Calculated properties

We ran PBEsol on HSE06 geometries on a Zr vacancy (V_Zr) in zircon (ZrSiO4) (charge -3, spin 1/2, about Cs symmetry, nucleus: Si with 4 O at 1.58 to 1.66 Å, 3.24 Å from the atom with the most spin) (remark: this charge is never the stable one; the state is in doubt) and found that its net spin on the atom (in its Voronoi cell) is -0.002 electrons. We ran r2SCAN+rVV10 on the reaction [CH2O3S]H* + RuO4 → [CH2O3S]ORuO2(OH)* at a full inhibitor layer of methanesulfonic acid (bound by MeSO3H + OH* → CH3SO3* + H2O; 0.7 per nm²) on methyl-terminated amorphous SiO2 with residual OH (2.8 Si-CH3 and 1.4 OH per nm²), a model of SiOCH (1.45 nm² cell) (remark: an unconfirmed saddle; one patch of a glass that a learned potential made; the slab may have a lower form) and found that its Bader charge of the reacting C atom at the transition state is -0.24 e and its Bader charge of the reacting H atom at the transition state is 0.47 e. We ran optB88-vdW//r2SCAN+rVV10 on the reaction Hf(NEtMe)4 → C12H31HfN4* + H* (by C-H scission; Hf(NEtMe)4 = tetrakis(ethylmethylamido)hafnium) at a full inhibitor layer of pyridine (bound by pyridine → C5H4N* + ½ H2; 4.7 per nm²), less one molecule per cell, on pristine W(110) (1.48 nm² cell) (remark: not checked against measurements; the inhibitors move aside, over an unknown barrier) and found that its transition-state energy (relative to the separated reactants) is 0.54 eV, its activation barrier (from the adsorbed state) is 1.69 eV, its shift of the transition-state energy by the inhibitor (inhibited less uninhibited surface, each at its best site) is 3.26 eV and its reaction energy (from the separated reactants to the adsorbed products) is -0.42 eV. When an H atom (neighbours Zn at 1.78 Å (which has 4 O); nearest O at 2.42 and 2.43 Å) with the most spin in its sphere at interstitial H (charge 0; as H on metal; nearest metals Zn at 1.8 Å, Ga at 2.5 Å, Ga at 2.9 Å, Ga at 3.0 Å and Ga at 3.1 Å) in amorphous In-Ga-Zn oxide (In:Ga:Zn = 1:2:1) is calculated with r2SCAN (remark: a learned potential made the glass; this form is never the stable one in HSE06), the isotropic ¹H hyperfine coupling is 1121 MHz, the principal ¹H hyperfine value (smallest in size) is 1119 MHz, the principal ¹H hyperfine value (middle in size) is 1120 MHz and the principal ¹H hyperfine value (largest in size) is 1126 MHz. When the reaction MoO2(NH)Cl* → MoO2(HCl)N* on Mo/N-terminated β-Mo2N(001) is calculated with harmonic transition-state theory on optB88-vdW//rev-vdW-DF2 (remark: the same calculation in rev-vdW-DF2 missed its lab check on barriers; the program warned about an electronic state), the log10 of the forward rate constant in s⁻¹ (200 °C) is -9.5, the log10 of the forward rate constant in s⁻¹ (300 °C) is -5.3 and the log10 of the forward rate constant in s⁻¹ (400 °C) is -2.4. When orthorhombic antipolar Hf0.5Zr0.5O2 (space group No. 61, Pbca) containing germanium on 6.25% of its cation sites (clamped to the polar phase's (111) plane at +3% biaxial strain, in its own lowest orientation, one quasi-random Hf15Zr15Ge2O64 cell) is calculated with r2SCAN+rVV10, the effective coordination number of O is 3.2 and the mean bond length of O is 2.132 Å. We ran HSE06 on Fe at an interstitial site (Fe_i) in zincblende SiGe in F-43m, no. 216 (an ordered alloy, charge +1, spin 3/2, about C3v symmetry, nucleus: Si with 4 Ge at 2.40 Å, 4.62 Å from the atom with the most spin, mean of 3 alike) (remark: the isotropic part lacks core polarization) and found that its isotropic ²⁹Si hyperfine coupling a is -2.23 MHz and its axial ²⁹Si hyperfine coupling b (A∥ = a + 2b) is -0.31 MHz. We ran harmonic transition-state theory on r2SCAN+rVV10//rev-vdW-DF2 on the reaction CH3OH* → CH2OH* + H* on Rh(111) precovered with 6.0 Cl per nm² (1.01 nm² cell) (remark: the same calculation in rev-vdW-DF2 missed its lab check on clean surfaces' barriers; any barrier to entering the layer is left out; the slab's lower magnetic state isn't used) and found that its log10 of the reaction probability per collision from the gas (300 °C, if the layer doesn't block it) is -2.5. We ran HSE06 on r2SCAN geometries on c-Ge (Fd-3m) containing 1.4×10²¹ B atoms per cm³ on lattice sites (3.12 at.%) (periodic array of neutral dopants, at the undoped r2SCAN lattice, no spin-orbit coupling, conduction band edge taken at L) (remark: not checked against measurements) and found that its Fermi level below the valence band edge is 0.482 eV and its Fermi level below the conduction band edge is 1.126 eV. When adsorbed O3 on a bare monoclinic HfO2 (001) surface (coverage 0.95 per nm², intact) is calculated with r2SCAN+rVV10 (remark: the surface is metastable, as it has a lower form; at best metastable, as a reacted form is lower in r2SCAN+rVV10; a bond of the surface opens), the net Bader charge on the adsorbate is -0.77 e and the vacuum level shift on adsorption is 0.29 eV. We ran r2SCAN-D4//ωB97X-D3(BJ) on gaseous HfCpBr2 (name: dibromo(cyclopentadienyl)hafnium) (remark: not checked against measurements) and found that its vertical ionization energy is 6.84 eV, its adiabatic ionization energy is 6.75 eV and its vertical electron affinity is 0.59 eV. When CHNH2* dissociation to NH2* + CH* on Mo3Si(110)-Si is calculated with optB88-vdW//rev-vdW-DF2 (remark: the same calculation in rev-vdW-DF2 missed its lab check), the activation barrier from the adsorbed reactant is 0.98 eV. When Al replacing Zn (Al_Zn) in Se1 Zn1 (charge +1, Td symmetry, local vibrational mode: the only one, 3-fold degenerate) is calculated with r2SCAN, the share of the mode's kinetic energy (on the defect's Al) is 0.82, the share of the mode's kinetic energy (on a Se 2.41 Å from the defect's Al, the highest in share of 4 such) is 0.04, the share of the mode's kinetic energy (on a Se 2.41 Å from the defect's Al, the 2nd highest in share of 4 such) is 0.04, the share of the mode's kinetic energy (on a Se 2.41 Å from the defect's Al, the 3rd highest in share of 4 such) is 0.04 and the share of the mode's kinetic energy (on a Se 2.41 Å from the defect's Al, the 4th highest in share of 4 such) is 0.04. We ran scalar-relativistic r2SCAN on an isolated pair of neutral Y and La atoms (lowest electronic state found, relative to the separate atoms) (remark: not checked against measurements) and found that its interaction energy (0.35 Å apart) is 8411.7 eV, its interaction energy (0.4 Å apart) is 5765.4 eV, its interaction energy (0.45 Å apart) is 4133.1 eV, its interaction energy (0.5 Å apart) is 3063.1 eV, its interaction energy (0.6 Å apart) is 1757.2 eV and its interaction energy (0.7 Å apart) is 1023.2 eV. We ran B2GP-PLYP-D3(BJ)//ωB97X-D3(BJ) on the gas-phase ion-pair formation e⁻ + Co(acac) → Co⁺ + acac⁻ + e⁻ (acac: acetylacetonato) (remark: not checked against measurements; spin-contaminated; an electronic state is unsure) and found that its thermochemical threshold energy at 0 K is 7.88 eV. When one N2 molecule in low-k organosilicate glass (SiCOH) with a 1:3 CH3:Si ratio (Si30C10O55H30 supercell) (at one cell's bottleneck, centred 0.53 Å from the nearest atom of the undisturbed glass, closest contact N to H 2.46 Å, at the transition state) is calculated with r2SCAN+rVV10 (remark: the glass is a bond-switching model), the harmonic wavenumber of the guest with the glass held still (highest mode) is 2490 cm-1, the harmonic wavenumber of the guest with the glass held still (2nd highest mode) is 210 cm-1, the harmonic wavenumber of the guest with the glass held still (3rd highest mode) is 180 cm-1, the harmonic wavenumber of the guest with the glass held still (4th highest mode) is 130 cm-1 and the harmonic wavenumber of the guest with the glass held still (5th highest mode) is 90 cm-1. When an O atom (bonded to 3 In at 2.03 to 2.09 Å) in amorphous mixed oxide of indium, gallium and zinc in the atomic proportions 3:1:1 (defect-free, quenched sample 2) is calculated with HSE06 on r2SCAN geometries (remark: such values missed their lab check; a learned potential made the glass), the quadrupole coupling C_Q of ¹⁷O is 5.24 MHz. We ran a collision-limit estimate on ωB97M-V//PBE0-D3(BJ) on the gas-phase reaction TaF4(NEt2) → TaF3(NEt2) + F (remark: not checked against measurements) and found that its log10 of an upper bound on the high-pressure rate constant in s⁻¹ (200 °C) is -46.4, its log10 of an upper bound on the high-pressure rate constant in s⁻¹ (300 °C) is -35.2 and its log10 of an upper bound on the high-pressure rate constant in s⁻¹ (400 °C) is -27.3. When the reaction Al-O + H2O → Al-OH + H-O of one molecule with one Al-O bond in amorphous phase of Zr2Al2O7 (at one 1.82 Å bond picked as typical, with the attacked Al bonded to 5 O, and the leaving O to 1 Al and 2 Zr at angles of 108° and 136° to the bond) is calculated with r2SCAN+rVV10 (remark: a learned potential made the glass; the attacked bond doesn't fully break; a higher saddle may lie on the way), the calculated gap of the cell at Γ (at the transition state) is 4.35 eV. We ran PBEsol (partly with r2SCAN force constants) + T-matrix and Boltzmann transport on Ni at an interstitial site (Ni_i) in Al1 As1 (neutral, 1e20 defects/cm³) (remark: the same calculation in r2SCAN missed its lab check; rough, as an atom is too loosely held to be harmonic) and found that its mean phonon-defect scattering rate (0.5 THz) is 0.026 ns⁻¹, its mean phonon-defect scattering rate (1 THz) is 0.71 ns⁻¹, its mean phonon-defect scattering rate (1.5 THz) is 45 ns⁻¹, its mean phonon-defect scattering rate (2 THz) is 75 ns⁻¹, its mean phonon-defect scattering rate (3 THz) is 68 ns⁻¹ and its mean phonon-defect scattering rate (4 THz) is 75 ns⁻¹. When Hf(OMe)4 adsorbed on bare monoclinic WO3(001) (coverage 0.92 per nm², intact) is calculated with ωB97M-V//r2SCAN+rVV10 (remark: not checked against measurements; partly dissociated, with a bond stretched by over 18%; counts from the monomer, though the vapour can be largely dimers), the adsorption energy (negative if bound) is -2.63 eV. When Cu replacing Hf (Cu_Hf) in Hf1 O4 Zr1 in Pc, no. 7 (net spin 4 μB at charge +1 and 3 μB at charge 0) is calculated with r2SCAN (remark: one charge is never the lowest (negative U); the same atoms are lower as another defect; the spin is unsure; one charge would lose its carrier to a band; the host itself traps this carrier about as well; this method missed its lab check), the transition level above valence band (+1/0) is -0.14 eV and the transition level below conduction band (+1/0) is 4.60 eV. When the splitting of a free ZrClBr2 molecule into neutral ZrClBr and Br fragments is calculated with PBE0-D3(BJ)//ωB97X-D3(BJ) (remark: not checked against measurements), the bond dissociation energy at 0 K is 4.55 eV. We ran RPBE ΔSCF on r2SCAN+rVV10 geometries on a Cl atom (bonded to Al and 2 Ru of the surface; one of 2 alike) of reacted PCl3 (split into P (on Al and Ru) and 3 × Cl (on Al and Ru)) on clean RuAl(110) surface (coverage 1.00 per nm²) (remark: not checked against measurements; other products may be lower) and found that its core-level Cl 2p3/2 binding-energy shift (relative to Cl bonded to P in gaseous PCl3, after adding the adsorbate-free surface's work function) is -2.85 eV.